Computed values

B2 ruthenium aluminide, aluminum-site mercury (HgAl), 1 in 16 by PBEsol => D(E) averaged from about 0.4 eV below to about 0.4 eV above E_F 0.738 states/eV per atom
CsHg2 [Fd-3m] by r²SCAN => lattice constant a 9.532 Å
tetragonal ScSi2NbO8 [No. 119] by rSCAN => calculated largest energy gap near the Fermi level 3.292 eV, calculated E_gap (HOMO-LUMO) 3.292 eV
trigonal Al3SbAs2 [No. 156], neutral arsenic vacancy (VAs) (site 1 of 2), 24-atom cell by PBEsol => mean outward displacement of first-shell atoms from the defect site -0.373 Å, largest displacement of a host atom 1.065 Å
orthorhombic titanium monoselenide(001) slab [No. 62], 12.5 Å film by r²SCAN => D(E) averaged from about 0.2 eV below to about 0.2 eV above E_F 0.673 states/eV per atom
tetragonal Al2AsP [No. 115], neutral arsenic-on-phosphorus antisite defect (AsP), 32-atom cell, from the pure elements by PBE => defect formation enthalpy ΔH_f 0.29 eV
bismuth telluride, 2D form by PBEsol => ionization energy 5.47 eV
orthorhombic In3Ga2As4Sb(100) slab [No. 44], 6.4 Å film by PBE => calculated electronic band gap 0.35 eV
orthorhombic TaW(010) slab [No. 35], 9.2 Å film by EAM (force field) => E_surf 2.25 J m-2
ilmenite-type lithium niobate [No. 148] by HSE06 => calculated electronic band gap 5.52 eV [expt.: LiNbO3 (R3c): band gap 4.0 eV (approximate value)]
monoclinic NbWTi2O8 [No. 6] by r²SCAN => D(E) averaged from about 0.4 eV below to about 0.4 eV above E_F 0.409 states/eV per atom
rhombohedral Cd2HgZn2S5(11-20) slab [No. 160], 4.0 Å film by HSE03 => calculated E_g (direct) 2.872 eV
rhombohedral In4Se3S [No. 160] by MACE-MPA-0+D3(BJ) (machine-learned potential) => ΔE_f -0.52 eV atom⁻¹
tetragonal LaCu2Si2 [No. 139], silicon-site arsenic (AsSi), 1 in 10 by r²SCAN => D(E) averaged from about 0.4 eV below to about 0.4 eV above E_F 0.222 states/eV per atom
monoclinic BaSrIn2O5 [No. 8] by LDA (remark: doubtful: it includes the strain energy of another functional's geometry) => ΔE_f -2.35 eV atom⁻¹
zirconium silicate, (001)-oriented film, about 13 Å thick, with Se for the outermost O by HSE06@PBE => ionization energy 5.02 eV
orthorhombic NbMo2Al [No. 40], niobium-site titanium (TiNb), 25% Ti by PBE => D(E) averaged from about 0.4 eV below to about 0.4 eV above E_F 0.722 states/eV per atom
HfTiSi2 [Pmn21], (100) surface, 3.7 Å film by RPBE => D(E) averaged from about 0.2 eV below to about 0.2 eV above E_F 0.676 states/eV per atom
alpha-tin monoxide, 2D form, 3 layers by rev-vdW-DF2 => energy of cleavage 0.42 J m-2
orthorhombic TaNbO5 [No. 26], neutral interstitial oxygen (O_i), 28-atom cell by r2SCAN0 => calculated largest energy gap near the Fermi level 4.499 eV, calculated E_gap (HOMO-LUMO) 4.499 eV
γ-stannous fluoride, tin-site antimony (SbSn), 1 in 8 by PBEsol => total spin magnetic moment of the cell 1 μB, maximum local spin moment 0.261 μB
trigonal RhCo2(11-20) slab [No. 164], 5.2 Å film by PBE => D(E) averaged from about 0.2 eV below to about 0.2 eV above E_F 1.174 states/eV per atom, spin polarisation of the electronic states near the Fermi level -59.42 %, maximum local spin moment 1.950 μB
HfTaC2 [P4/mmm], neutral C vacancy (next to 2 Hf and 4 Ta), 32-atom cell, from the pure elements by PET-OMAD-S (machine-learned potential) => defect formation enthalpy ΔH_f 1.12 eV
monoclinic CsRbPbSnCl6 [No. 10] by HSE06@PBE => calculated electronic band gap 2.06 eV